Simulation summary

Task: estimate the r2SCAN molecular dynamics result for the recoil ejection of Zn from the surface of uncovered amorphous InGaZnO4 surface (single trajectory, Zn bonded to 3 O atoms of the slab and 1.55 Å lower than the highest atom, given 11.84 eV of kinetic energy along the outward normal, 1.16 nm² supercell, T = 0 K) (remark: a learned potential made the glass).
Answer: potential energy change at 83.82 fs 8.04 eV, potential energy change at 104.82 fs 8.39 eV and potential energy change at 128.82 fs 8.92 eV

Q: What does DFT (r2SCAN) give for CuAl2 in I4/mcm (C16 structure, in shear on (110) along [001], other stresses relaxed) (remark: the structure may change to another form before the highest stress; past the first instability in r2SCAN)?
A: The relative change in shear-plane spacing at 25.4% shear strain is 5.2 %, the relative change in shear-plane spacing at 26.2% shear strain is 5.5 %, the relative change in shear-plane spacing at 28% shear strain is 6.1 %, the relative change in shear-plane spacing at 31.5% shear strain is 7.4 %, the relative change in shear-plane spacing at 35% shear strain is 9.0 % and the relative change in shear-plane spacing at 36.8% shear strain is 9.8 %.

Q: What does LAK on r2SCAN geometries give for an In atom (bonded to 6 O; 3.89 Å from the defect) at an O vacancy (charge 0; the missing O was bonded to 2 In and 2 Zn; nearest metals In at 1.7 Å, Zn at 2.1 Å, Zn at 2.4 Å, In at 2.6 Å and Zn at 3.2 Å) in amorphous indium-zinc oxide (1:2 In:Zn) (remark: such values missed their lab check, which had only other elements; a learned potential made the glass; it may ionize in a larger cell)?
A: The ¹¹⁵In quadrupole coupling C_Q (eQV_zz/h) is 147 MHz.

Q: What does DFT (r2SCAN) give for Ge on Zr's site in amorphous Zr41Si11N48 (mean over sites) (remark: not checked against measurements; a learned potential made the glass)?
A: The formation energy of the substitutional atom, bulk Ge and Zr references is 4.31 eV.

Q: What does r2SCAN+rVV10 give for the band of the Si-O stretch of OH bonded to Si (mixed with the motion of the slab's own bonds; 5 modes per cell) at the reacting site after the step O-HfCl3* + Me2NNH2 → O-HfCl2(NHNMe2)* + HCl (earlier: HfCl4 binds at O-H and loses Cl as HCl) on (101) surface of α-cristobalite SiO2 with 4.9 Q³ silanols/nm² (1.6 nm² surface cell) (remark: the product may have lower forms)?
A: The mean internuclear distance r of the bonds taking part in the stretch is 1.624 Å, the k∥ (Cartesian, interatomic, along the bond) is 27.3 eV/Å² and the portion of the band attributable to the stated motion is 72 %.

Q: What does PBEsol on r2SCAN geometries give for an added Ni atom in a-ZrO2 (charge state q = 0, lowest-energy site per supercell, averaged over supercells) (remark: not checked against measurements; a learned potential made the glass)?
A: The solution energy with bulk nickel as the reference state is 1.35 eV and the solution energy relative to an isolated Ni atom is -4.11 eV.

Task: estimate the DFT (r2SCAN) result for an In atom (bonded to 5 O; 2.66 Å from the defect) at interstitial H (charge +1; as a hydroxyl; nearest metals In at 2.6 Å, Zn at 2.6 Å, In at 2.7 Å, In at 2.7 Å and In at 3.0 Å) in amorphous indium-zinc oxide (2:1 In:Zn) (remark: such values missed their lab check, which had only other elements; a learned potential made the glass; includes a lasting rearrangement of the glass).
Answer: ¹¹⁵In quadrupole coupling C_Q (eQV_zz/h) 308 MHz and EFG tensor asymmetry 0.72

Q: What does r2SCAN+rVV10 give for the reaction Et* → CH2=CH2* + H* (ligand's decomposition on a metal; following C2H6 → Et* + H) on clean iridium (111) surface (1.02 nm² supercell)?
A: The activation energy is 0.45 eV and the reverse activation barrier with an intermediate as starting state is 0.60 eV.

Q: What does HSE06 on r2SCAN geometries give for an O atom (bonded to 4 Zn; 3.37 Å from the defect) at an O vacancy (charge +2; the missing O was bonded to 4 Zn; nearest metals Zn at 2.1 Å, Zn at 2.4 Å, Zn at 2.5 Å, Zn at 2.5 Å and Zn at 3.0 Å) in amorphous gallium-zinc oxide (1:5 Ga:Zn) (remark: such values missed their lab check; a learned potential made the glass)?
A: The oxygen-17 quadrupolar coupling C_Q is 1.51 MHz.

Q: What does detailed balance with unit sticking on optB88-vdW//rev-vdW-DF2 give for HCN adsorbed on the Al/Ru-terminated RuAl(110) surface (remark: the same calculation in rev-vdW-DF2 missed its lab check on binding energies)?
A: The log₁₀ of the desorption rate coefficient in s⁻¹ at 200 °C is -5.3, the log₁₀ of the desorption rate coefficient in s⁻¹ at 300 °C is -1.4 and the log₁₀ of the desorption rate coefficient in s⁻¹ at 400 °C is 1.3.

Q: What does rev-vdW-DF2 give for solid Mg(C2H12B2N)2(dme) (C2H12B2N has SMILES [BH3-][N+]([BH3-])(C)C) (C2/c molecular crystal with 4 formula units in the primitive unit cell) (remark: this method missed its lab check on differences between like compounds; this functional's sublimation energies depend on the pseudopotentials)?
A: The static-lattice sublimation energy is 131.0 kJ/mol, the ΔH_subl at T = 298 K is 127.7 kJ/mol, the static sublimation energy without molecular relaxation is 137.5 kJ/mol and the intramolecular energy change on going from the crystal conformation to the relaxed gas-phase conformation is -6.5 kJ/mol.

Q: What does HSE06 ΔSCF give for a Ga atom (bonded to 3 N at 1.99 to 2.00 Å; 0.0 Å from the defect's centre; 0.7 Å into the GaN from the interface at the Ga face (0001) of GaN) at a Ga dangling bond (backed by three N) (charge 0; spin moment 1 μB; 0.7 Å into the GaN from the interface at the Ga face (0001) of GaN) in a stack of HfO2 on (0001) GaN (remark: atoms' shifts narrowly missed their lab check; one small model of the interface; the mean of any spin-split line)?
A: The EB(Ga 2p, with defect) − EB(Ga 2p, same atom without defect) is 0.01 eV.

Task: estimate the r2SCAN+rVV10 result for the band of the antisymmetric C-H stretch of CH3 bonded to C (4 modes per cell) at the reacting site after the step ZnEt* → Zn* + Et* (earlier: ZnEt2 dissociates at its bond to Et) on pristine Ru(0001) slab (1.0 nm² surface cell) (remark: not checked against measurements; the product may have lower forms).
Answer: absolute IR intensity A per cell (E-field perpendicular to the surface) 8.3 km/mol

Q: What does PBEsol on r2SCAN+rVV10 geometries give for a Pca2_1 Hf0.5Zr0.5O2 (011) slab in vacuum (8 cation layers) (polar c axis, layer-by-layer Hf/Zr ordering, OH⁻ and H⁺ adsorbed on the positive and negative faces respectively, each at 2 per 37 Å²) (remark: not checked against measurements; includes the effect of the field from its faces' net charge; the bare film is only metastable; it may have no barrier to the lower form; only metastable)?
A: The H2O uptake energy of the bare film, normalised to the number of charge pairs placed on its faces (negative if favourable) is -1.618 eV.

Task: estimate the HSE06 on r2SCAN geometries result for an O atom (bonded to 1 Ga and 3 Zn at 1.91 to 2.09 Å) in amorphous gallium-zinc oxide (1:2 Ga:Zn) (undefected host, quenched structure no. 3) (remark: such values missed their lab check; a learned potential made the glass).
Answer: oxygen-17 quadrupolar coupling C_Q -3.96 MHz

Q: What does ωB97M-V/SMD//B3LYP-D4 give for Si–Si bond cleavage in SiH2F-SiH3 (a cluster model of silicon) via acid hydrolysis with aqueous H3O⁺ (associative pathway, 3 additional explicit waters, etchant concentration 1 mol/L) (remark: this method missed its lab check; no saddle was found, so a constrained structure stands in for it; probably too high, as the hydronium must stay beside the bond)?
A: The ΔE_elec of TS1 (Si-O formation) vs. separated reactants is -3.7 kJ/mol.